First-principles data

methylated amorphous SiO2 (a model of SiOCH), with 2.8 Si-CH3 and 1.4 OH per nm², carrying the product of O-H* + Ru(EtCp)(NC4H4) → O-Ru(EtCp)* + pyrrole, reaction Ru(EtCp)* + H2 → RuH* + EtCpH, cell footprint 1.45 nm²; optB88-vdW//r2SCAN+rVV10 (remark: not checked against measurements; one patch of a glass that a learned potential made; the reference surface relaxed to a lower form; the slab may have a lower form); reaction energy from the separated reactants to the separated products: 3.45 eV; E(separated products) − E(separated reactants), with the surface annealed: 3.33 eV
a-TiO2:OH (4.1 per nm²) with O-Mo(CO)3(cht·H)* from the O-H* + Mo(cht)(CO)3 step, reaction Mo(CO)3(cht·H)* + H2 → Mo(CO)2(cht·H)(H2)* + CO, cell footprint 1.46 nm²; optB88-vdW//r2SCAN+rVV10 (remark: not checked against measurements; one patch of a glass that a learned potential made); reaction energy to the adsorbed products, relative to the separated reactants: 0.70 eV; reaction energy from the separated reactants to the separated products: 1.07 eV; desorption energy E_des of the gas-phase product: 0.38 eV
β-Si3N4(0001) terminated with 6.0 Cl/nm² and 6.0 NH/nm², reaction Ru(tmm)(CO)3 → Ru(tmm)(CO)2* + CO (Ru(tmm)(CO)3 = tricarbonyl(trimethylenemethane)ruthenium), cell footprint 1.50 nm²; optB88-vdW//r2SCAN+rVV10 (remark: not checked against measurements); reaction energy to the adsorbed products, relative to the separated reactants: 1.02 eV; reaction energy from the separated reactants to the separated products: 1.15 eV; desorption energy E_des of the gas-phase product: 0.14 eV
amorphous Ta2O5 with 4.7 OH/nm², reaction O-[C5H13O2Si]* + MoCl5 → O-MoCl4* + [C5H13O2Si]Cl at a full inhibitor layer of trimethoxy(propyl)silane (bound by Si(nPr)(OMe)3 + H* → SiC5H13O2* + CH4O; 1.6 per nm²), less one molecule per cell,, cell footprint 1.27 nm²; optB88-vdW//r2SCAN+rVV10 (remark: not checked against measurements; one patch of a glass that a learned potential made; other bonds change too; the slab has a lower form); reaction energy to the adsorbed products, relative to the separated reactants: -0.81 eV; reaction energy from the separated reactants to the separated products: 0.26 eV
bare Co(0001), reaction C4H10O3P* + H2O → BuPO3H2 + OH* at a full inhibitor layer of butylphosphonic acid (bound by BuPO3H2 → PC4H10O3* + ½ H2; 5.4 per nm²), 1.47 nm² cell; rev-vdW-DF2//r2SCAN+rVV10 (remark: r2SCAN+rVV10 missed its lab check on layers' densities and losses; a structure isn't fully relaxed); reaction energy to the adsorbed products, relative to the separated reactants: 0.45 eV; reaction energy from the separated reactants to the separated products: 1.32 eV; desorption energy E_des of the gas-phase product: 0.87 eV
hydroxylated rutile SnO2(110) (4.7 terminal and 4.7 bridging OH per nm²), reaction O-[C3H9Si]* + HfCl4 → O-HfCl3* + [C3H9Si]Cl at a full inhibitor layer of (dimethylamino)trimethylsilane (bound by SiMe3(NMe2) + H* → SiC3H9* + C2H7N; 2.3 per nm²), less one molecule per cell,, cell footprint 1.29 nm²; r2SCAN+rVV10 (remark: not checked against measurements; sensitive to the slab's thickness); reaction energy to the adsorbed products, relative to the separated reactants: -0.94 eV; reaction energy from the separated reactants to the separated products: -0.59 eV
amorphous HfO2 with 6.7 OH/nm², reaction HfCl4 → HfCl3* + Cl* at a full inhibitor layer of 1,2-ethanedithiol (bound by ethanedithiol + OH* → C2H5S2* + H2O; 3.3 per nm²), less one molecule per cell,, cell footprint 1.19 nm²; ωB97M-V//r2SCAN+rVV10 (remark: not checked against measurements; one patch of a glass that a learned potential made; the inhibitors move aside, over an unknown barrier); reaction energy to the adsorbed products, relative to the separated reactants: -1.69 eV
Ru (0001), bare, reaction Mn(EtCp)2 → Mn(EtCp)* + EtCp* (Mn(EtCp)2 = bis(ethylcyclopentadienyl)manganese), cell footprint 1.01 nm²; RPBE//r2SCAN+rVV10 (remark: not checked against measurements; the gas's spin state is unsure); reaction energy to the adsorbed products, relative to the separated reactants: -2.15 eV
clean (100) surface of TiN, reaction Mo(CO)6 → Mo(CO)5* + CO* at a full inhibitor layer of ethanol (bound by EtOH → C2H5O* + ½ H2; 6.7 per nm²), less one molecule per cell,, cell footprint 1.78 nm²; rev-vdW-DF2//r2SCAN+rVV10 (remark: not checked against measurements; a product has no bond to the surface, and might desorb); reaction energy to the adsorbed products, relative to the separated reactants: 0.69 eV
amorphous WO3 with 4.1 OH per nm² (a model of tungsten's native oxide), reaction O-H* + Ru(chd)(CO)3 → O-Ru(CO)3(chd·H)* (Ru(chd)(CO)3 = tricarbonyl(1,3-cyclohexadiene)ruthenium), 1.46 nm² cell; optB88-vdW//r2SCAN+rVV10 (remark: not checked against measurements; one patch of a glass that a learned potential made); reaction energy to the adsorbed products, relative to the separated reactants: -1.00 eV
Cu (111), bare, reaction AlH3(NMe3) → AlH3* + NMe3* (AlH3(NMe3) = trihydrido(trimethylamine)aluminium) at a full inhibitor layer of butanethiol (bound by BuSH → C4H9S* + ½ H2; 6.1 per nm²), cell footprint 1.48 nm²; r2SCAN+rVV10 (remark: not checked against measurements; includes a rearrangement of the surface; other bonds change too; the inhibitors move aside, over an unknown barrier); reaction energy to the adsorbed products, relative to the separated reactants: -0.28 eV
amorphous RuO2 film on Ru(0001) bearing 3.8 OH/nm² (model of the native oxide on Ru), reaction O-H* + Ti(NMe2)4 → O-Ti(NMe2)3* + HNMe2 (Ti(NMe2)4 = tetrakis(dimethylamido)titanium), cell footprint 1.57 nm²; RPBE//r2SCAN+rVV10 (remark: not checked against measurements; its electronic state is in doubt; one patch of a glass that a learned potential made); reaction energy to the adsorbed products, relative to the separated reactants: -0.13 eV; reaction energy from the separated reactants to the separated products: -0.46 eV; desorption energy E_des of the gas-phase product: -0.33 eV
clean (110) surface of NiAl, reaction MoF6 → MoF5* + F*, cell footprint 0.92 nm²; rev-vdW-DF2//r2SCAN+rVV10 (remark: not checked against measurements; other bonds change too); reaction energy from the separated reactants to the adsorbed products, with the surface annealed: -2.95 eV
bare W(110), reaction C8H17S* + H2O → OctSH + OH* at a full inhibitor layer of 1-octanethiol (bound by OctSH → C8H17S* + ½ H2; 6.1 per nm²), 1.48 nm² cell; optB88-vdW//r2SCAN+rVV10 (remark: r2SCAN+rVV10 missed its lab check on layers' densities and losses); reaction energy to the adsorbed products, relative to the separated reactants: 0.82 eV; reaction energy from the separated reactants to the separated products: 2.66 eV; E(separated products) − E(separated reactants), with the surface annealed: 2.37 eV; desorption energy E_des of the gas-phase product: 1.84 eV
bare Pt(111), reaction [C4H9O3P]H* + MoO2Cl2 → [C4H9O3P]MoO2Cl* + HCl at a full inhibitor layer of butylphosphonic acid (bound by BuPO3H2 → PC4H10O3* + ½ H2; 4.8 per nm²), 1.67 nm² cell; r2SCAN+rVV10 (remark: not checked against measurements; a chelated product may be lower); reaction energy to the adsorbed products, relative to the separated reactants: 0.07 eV; reaction energy from the separated reactants to the separated products: 0.38 eV
amorphous Al2O3 with 7.2 OH/nm², reaction Ru(acac)2(CO)2 → Ru(acac)2(CO)* + CO (Ru(acac)2(CO)2 = bis(acetylacetonato)dicarbonylruthenium), cell footprint 2.22 nm²; r2SCAN+rVV10 (remark: not checked against measurements; one patch of a glass that a learned potential made; the slab has a lower form); reaction energy from the separated reactants to the separated products: 0.00 eV
bare cubic TaN(100), distorted, reaction Hf(NMe2)4 → C8H23HfN4* + H* (by C-H scission, on the surface's metal atoms; Hf(NMe2)4 = tetrakis(dimethylamido)hafnium) at a full inhibitor layer of aniline (bound by aniline → C6H6N* + ½ H2; 3.9 per nm²), cell footprint 1.54 nm²; rev-vdW-DF2//r2SCAN+rVV10 (remark: not checked against measurements; a product has no bond to the surface, and might desorb; its electronic state is in doubt; the ideal slab's distortion is peculiar to this cell); reaction energy to the adsorbed products, relative to the separated reactants: -0.09 eV
model native oxide of Mo: a-MoO3, 4.1 OH nm⁻², reaction O-H* + HfCl4 → O-HfCl3* + HCl at a full inhibitor layer of ethanol (bound by EtOH + OH* → C2H5O* + H2O; 3.4 per nm²), less one molecule per cell,, cell footprint 1.46 nm²; optB88-vdW//r2SCAN+rVV10 (remark: not checked against measurements; one patch of a glass that a learned potential made); reaction energy from the separated reactants to the separated products: -0.18 eV
(0001) facet of hexagonal La2O3 bearing 10.0 hydroxyl (OH) groups per square nanometer, reaction MoO2Cl2 → MoO2Cl* + Cl*, cell footprint 1.20 nm²; HSE06-D3(BJ)//r2SCAN+rVV10 (remark: not checked against measurements; other bonds change too; the product is barely a minimum; the slab has a lower form; the surface has many forms, and lower ones may exist); reaction energy to the adsorbed products, relative to the separated reactants: -3.28 eV
Cu2O(100) with 5.6 bridging OH per nm² (a model of copper's native oxide), carrying the product of O-H* + Ru(acac)2(CO)2 → O-Ru(acac)(CO)2* + Hacac, reaction Ru(acac)(CO)2* + H2 → RuH(CO)2* + Hacac, cell footprint 1.43 nm²; rev-vdW-DF2//r2SCAN+rVV10 (remark: not checked against measurements; the precursor's own reaction is doubtful; the reference surface relaxed to a lower form; the surface rearranged as it relaxed); reaction energy to the adsorbed products, relative to the separated reactants: -0.74 eV; reaction energy from the separated reactants to the separated products: 0.66 eV; E(separated products) − E(separated reactants), with the surface annealed: 0.56 eV; desorption energy E_des of the gas-phase product: 1.40 eV
Mo (110), bare, reaction C7H15F3NSi* → CH2* + C6H13F3NSi* at a full inhibitor layer of (dimethylamino)dimethyl(3,3,3-trifluoropropyl)silane (bound by SiMe2(C2H4CF3)(NMe2) → SiC7H15NF3* + ½ H2; 2.0 per nm²), cell footprint 1.54 nm²; optB88-vdW//r2SCAN+rVV10 (remark: r2SCAN+rVV10 missed its lab check on layers' densities and losses; the products may lie far above their lowest places; the reference surface relaxed to a lower form); reaction energy excluding product desorption: -0.12 eV
OH-covered wurtzite CoO(0001) (5.7 bridging OH/nm²) as a model for the native oxide on Co, reaction Ru(tmm)(CO)3 → Ru(tmm)(CO)2* + CO (Ru(tmm)(CO)3 = tricarbonyl(trimethylenemethane)ruthenium) at a full inhibitor layer of butylphosphonic acid (bound by BuPO3H2 → PC4H10O3* + H*; 2.8 per nm²), cell footprint 1.40 nm²; r2SCAN+rVV10 (remark: not checked against measurements; a product has no bond to the surface, and might desorb); reaction energy to the adsorbed products, relative to the separated reactants: 1.58 eV; reaction energy from the separated reactants to the separated products: 1.79 eV
hydroxylated monoclinic ZrO2(-111), with 4.5 bridging OH per nm², reaction C2H5O* + H2O → EtOH + OH* at a full inhibitor layer of ethanol (bound by EtOH + OH* → C2H5O* + H2O; 4.5 per nm²), 1.33 nm² cell; r2SCAN+rVV10 (remark: this method missed its lab check on layers' densities and losses; other bonds change too); reaction energy from the separated reactants to the separated products: 0.30 eV; desorption energy E_des of the gas-phase product: 0.69 eV